DFT results

Calculations on a nanosheet of MoTe$_{2}$ (bilayer, one layer rotated by 180°, Te at the hollow site) with LDA yield an ionization energy of 5.16 eV. With PBE+D3, we obtain for a nanosheet of InSe (bilayer, 180° twist, Se on top of Se) an ionization energy of 5.72 eV. With PBE, we obtain for a nanosheet of ordered In$_{0.5}$Ga$_{0.5}$O (bilayer, 180° twist, O on top of O) (remark: doubtful) an ionization energy of 7.36 eV. Calculations on a nanosheet of BiSnSbTe$_{4}$ (bilayer, 180° twist, Te on top of Sb) with PBEsol yield an ionization energy of 4.85 eV. With PW91, we obtain for a nanosheet of ordered AlSe$_{0.5}$S$_{0.5}$ (bilayer, parallel stacking, Se over Al) (remark: doubtful) an ionization energy of 5.89 eV. With PBE, we obtain for a nanosheet of WSe$_{2}$ (bilayer, one layer rotated by 180°, Se at the hollow site) an ionization energy of 4.89 eV. With revPBE+D3, we obtain for a sheet of SnSSe (two layers, turned 180°, Se over Sn) (remark: doubtful) an ionization energy of 6.57 eV. With LDA, we obtain for a nanosheet of ZrSeTe (bilayer, parallel stacking, Te over Se) (remark: doubtful: the smearing may have much effect on the result) an ionization energy of 5.61 eV. Calculations on a sheet of MoSSe (two layers, turned 180°, S over Mo) with LDA (remark: doubtful) yield an ionization energy of 4.76 eV. Calculations on a nanosheet of WSSe (untwisted bilayer, Se facing a hollow of the other layer) with LDA (remark: doubtful) yield an ionization energy of 5.70 eV. Calculations on a nanosheet of GaSe (bilayer, 180° twist, Se on top of Se) with r2SCAN+D3(BJ) yield an ionization energy of 5.87 eV. Calculations on a nanosheet of PtSSe (bilayer, 180° twist, Se on top of Se) with LDA (remark: doubtful) yield an ionization energy of 5.80 eV. Calculations on a nanosheet of HfS$_{2}$ with PBE+D3(BJ) yield an ionization energy of 6.33 eV. Calculations on a sheet of BiSbSeTe2 (two layers, parallel, Te over Se) with r2SCAN+rVV10 (remark: doubtful) yield an ionization energy of 4.98 eV. Calculations on a nanosheet of WTe$_{2}$ (parallel bilayer, Te-on-Te stacking) with r2SCAN yield an ionization energy of 4.79 eV. With LDA, we obtain for a nanosheet of Ge$_{2}$SbScSe$_{5}$ (remark: doubtful) an ionization energy of 4.98 eV. With LDA, we obtain for a nanosheet of SnSb$_{2}$Te$_{4}$ (bilayer, 180° twist, Te on top of Sb) (remark: doubtful) an ionization energy of 4.99 eV. Calculations on a nanosheet of In$_{2}$S$_{3}$ (bilayer, 0° twist, S over deeper-lying S) with HSEsol yield an ionization energy of 7.34 eV. With r2SCAN+D4, we obtain for a sheet of MgCl2 an ionization energy of 8.63 eV. With r2SCAN, we obtain for a sheet of WSTe (remark: doubtful) an ionization energy of 4.42 eV. Calculations on a nanosheet of Sb$_{2}$SeTe$_{2}$ with PBEsol+D3(BJ) (remark: doubtful) yield an ionization energy of 5.33 eV. Calculations on a nanosheet of HfSe$_{2}$ with r2SCAN yield an ionization energy of 5.81 eV. Calculations on a nanosheet of ordered HfNI$_{0.5}$Br$_{0.5}$ (bilayer, parallel stacking, I over Br) with AM05 (remark: doubtful) yield an ionization energy of 5.24 eV. With PBE+D3(BJ), we obtain for a nanosheet of PbI$_{2}$ (bilayer, 0° twist, I over deeper-lying I) an ionization energy of 6.26 eV. With vdW-DF-cx, we obtain for a nanosheet of Bi$_{2}$SeTe$_{2}$ (bilayer, 180° twist, Te on top of Se) (remark: doubtful) an ionization energy of 5.14 eV. Calculations on a nanosheet of InTe with PBE+D3 yield an ionization energy of 5.47 eV. With HSE06, we obtain for a nanosheet of Bi$_{2}$PbTe$_{4}$ an ionization energy of 5.75 eV. With HSE03, we obtain for a nanosheet of SnSiCS (remark: doubtful) an ionization energy of 4.49 eV. Calculations on a nanosheet of ZnSnSe$_{2}$ with HSE03 (remark: doubtful) yield an ionization energy of 6.61 eV. With LDA, we obtain for a nanosheet of SnS$_{2}$ an ionization energy of 6.81 eV. Calculations on a nanosheet of ordered In$_{0.5}$Ga$_{0.5}$Te (untwisted bilayer, Te facing a hollow of the other layer) with PBEsol+D3(BJ) (remark: doubtful) yield an ionization energy of 4.69 eV. Calculations on a nanosheet of AsSbSe$_{2}$Te (parallel bilayer, Se-on-Se stacking) with LDA (remark: doubtful) yield an ionization energy of 5.36 eV.